formula; space group; system; functional; remark; result
Fe replacing Ga near the interface between an Al2O3 overlayer and GaN(0001); -; in the GaN, 3.4 Å away from interface 1 with Al2O3, gallium face (0001); HSE06; "one site in one model; one charge is only metastable"; +1/0 CTL relative to the GaN VBM -0.03 eV
bare m-ZrO2(001) + 11.2 HF(ads)/nm² in a rearranged geometry; -; cell area 1.07 nm²; r2SCAN+rVV10; a rebuilt layer, which a real surface needn't reach; vacuum level offset between the modified and unmodified surfaces (modified minus unmodified), referenced to the bulk-like region of the slab -0.85 eV
diffusive transport of titanium in the bulk of molybdenum; -; -; PBEsol; the same calculation in r2SCAN missed its lab check; overall diffusion activation energy (migration plus any defect formation) 4.38 eV
AlF3* dissociation to AlF2* + F* at the (100) surface of rhodium; -; -; harmonic transition-state theory on rev-vdW-DF2; this method missed its lab check on barriers; "log10 of the forward rate coefficient in s⁻¹ at 200 °C 3.5; log10 of the forward rate coefficient in s⁻¹ at 300 °C 5.1; log10 of the forward rate coefficient in s⁻¹ at 400 °C 6.3; log10 k_b (s⁻¹ per site, unit coverages) at 300 °C 11.2; log₁₀ of the surface reaction probability per collision from the gas phase at 300 °C -0.1"
hexagonal Ta2AlC; P6_3/mmc, #194; Y diffusion by exchange with a vacancy, begun from Y on an Al site and an Al vacancy, lowest pair configuration with Y relocated to an Ta site; RPBE on r2SCAN geometries; "not checked against measurements; an upper bound; activation energies built on it missed their lab check"; "barrier to migration parallel to the (001) plane 1.14 eV; maximum saddle-point energy of the dopant-moving jumps, with the lowest dopant–vacancy pair as zero 0.97 eV"
Int-1 on the aqueous F⁻ pathway breaking the Si-N bond of the cluster SiF3-NHSi(CH3)3 (model of SiCN); -; "3 further explicit waters, etchant at 1 mol/L, associative path; at this point: adduct"; B3LYP-D4/C-PCM; -; interatomic distance r(Si-N) for the bond to the departing group 1.724 Å
bare (111)-oriented iridium surface; -; "C atom (bonded to H and 2 C, and to Ir of the surface; C-C 1.48 to 1.51 Å, C-surface Ir 2.10 Å; one of 3 alike) of intact adsorbed RuCp2, surface coverage 0.98 nm⁻²"; r2SCAN on r2SCAN+rVV10 geometries; "partly dissociated, with a bond stretched by over 18%; at best metastable, as a reacted form is lower"; "ground-state partial charge on C from Bader analysis -0.07 e; Bader charge of C with the core hole (hole charge included) -1.05 e; increase in the adsorbate's Bader electron population with the core hole (an overestimate of the charge transfer) 0.94; difference between the highest and lowest initial-state C 1s shifts of like atoms 0.27 eV"
single C atom inserted into amorphous Ta4N; -; one supercell, lowest-energy site, neighbors Ta 2.14, Ta 2.16, Ta 2.21, Ta 2.24, Ta 2.27, Ta 2.30 Å, no zero-point energy; RPBE on rescaled r2SCAN geometries; "not checked against measurements; the glass itself settled at a site, which makes this unsure; a learned potential made the glass"; heat of solution per atom at the most favorable site, relative to diamond -1.59 eV
cubic InAl3P4; P-43m, #215; Ni_In, chemically ordered alloy; HSE06; -; "minimum Ni–P interatomic distance in charge state 0 2.31 Å; off-center distance of the Ni dopant, charge state 0 0.01 Å; minimum Ni–P interatomic distance in charge state -1 2.34 Å; off-center distance of the Ni dopant, charge state -1 0.11 Å; minimum Ni–P interatomic distance in charge state -2 2.32 Å; off-center distance of the Ni dopant, charge state -2 0.05 Å"
amorphous InGaZnO4; -; "O atom (bonded to 2 In and 1 Ga; 3.50 Å from the defect) at an O vacancy holding one H (charge -1; as H on metal; the missing O was bonded to 3 In and 1 Zn; nearest metals In at 1.7 Å, Zn at 1.7 Å, In at 2.1 Å, In at 2.5 Å and Ga at 3.6 Å)"; LAK on r2SCAN geometries; "such values missed their lab check; a learned potential made the glass; it may ionize in a larger cell; metals trap two of the electrons, and in HSE06 such forms are almost never as stable as charge +1"; ¹⁷O QCC (C_Q) 3.81 MHz
(001)Si/SiO2 structure; -; "Si atom (bonded to 1 H at 1.48 Å and 3 Si at 2.33 to 2.34 Å; bonded to the added H; 1.9 Å into the Si from the interface) at P on Si's site with added H (charge 0; 3.2 Å into the Si from the interface) in a stack"; HSE06 ΔSCF; "atoms' shifts narrowly missed their lab check; one small model of the interface; the frozen core made Si's shifts 12% too large in test molecules"; Si 2p chemical shift relative to the same atom in the absence of the defect -0.24 eV
Ge(100)-(2×1) fully covered by SH–Ge–Ge–H dimers, all oriented the same way within the row; -; etch step (*Ge)2(*GeH)Ge(SH) + HBr(g) → (*Ge)2(*GeH)GeBr + H2S(g) (HBr replacing SH), the Ge whose 2.27 Å bond is severed, initially bonded to S (2.27 Å) and Ge (2.45, 2.46, 2.51 Å), simulation cell of 1.28 nm²; transition-state theory on HSE06-D3(BJ)//r2SCAN+rVV10 with a CCSD(T) cluster correction; r2SCAN+rVV10 missed its lab check on barriers; "common logarithm of the rate in s⁻¹ per empty site for crossing the barrier from the gas at 1 Torr and 25 °C -7.1; common logarithm of the rate in s⁻¹ per empty site for crossing the barrier from the gas at 1 Torr and 250 °C -3.1; common logarithm of the rate in s⁻¹ per empty site for crossing the barrier from the gas at 1 Torr and 600 °C -1.0; log base 10 of the per-second reaction rate constant of the adsorbed species at 25 °C -1.5; log base 10 of the per-second reaction rate constant of the adsorbed species at 250 °C 4.5; log base 10 of the per-second reaction rate constant of the adsorbed species at 600 °C 7.6"
amorphous In-Ga-Zn-O (In:Ga:Zn = 2:1:3); -; "O atom (neighbours Zn at 1.92 Å (which has 4 O), Zn at 2.02 Å (4 O), In at 2.16 Å (5 O), Zn at 2.16 Å (4 O); 2.25 Å from the defect) at an O vacancy (charge 0; the missing O was bonded to 3 In and 1 Zn; nearest metals In at 1.9 Å, Zn at 2.3 Å, In at 2.4 Å, In at 2.5 Å and Zn at 2.8 Å)"; HSE06 on r2SCAN geometries; "such values missed their lab check; a learned potential made the glass; it may ionize in a larger cell"; "¹⁷O QCC (C_Q) 1.92 MHz; EFG asymmetry parameter η 0.27"
wurtzite aluminum nitride; -; Zn_Al-H_i pair, charge +1, spin 1/2, about Cs symmetry, nucleus: Al with 4 N at 1.86 to 1.94 Å, 1.94 Å from the atom with the most spin; r2SCAN on HSE06 geometries; the isotropic part lacks core polarization; "²⁷Al isotropic hyperfine coupling constant -17.0 MHz; b(²⁷Al) = (A_∥ − A_iso)/2 0.83 MHz"
α-Al2O3 (0001) (hydroxylated, bridging OH: 15.3 nm⁻²); -; "F atom (in F4P; bonded to P; F-P 1.59 Å; one of 2 alike) of reacted PF5 (split into F4HOP (with OH from the slab, with no bond to the surface) and F (on Al)), surface coverage 0.73 nm⁻²"; PBEsol ΔSCF on r2SCAN+rVV10 geometries; "not checked against measurements; other products may be lower"; core-level F 1s binding-energy shift relative to F bonded to P in gaseous PF5, a mean over 5 such atoms -3.31 eV
Al(CH3)2Cl on the Al/Sc-terminated (111) surface of Al3Sc at an initial N(CH3)2 coverage of 4.3 nm⁻²; -; A = 1.16 nm²; rev-vdW-DF2; "the surface itself rearranges; the layer rearranges into a higher form than its reference, and a lower one may exist; an adsorbed state may be short-lived"; "adsorbate net charge from Bader charge analysis -0.02 e; work function shift upon adsorption 0.21 eV; wavenumber of the stiffest harmonic adsorbate mode 3012 cm-1"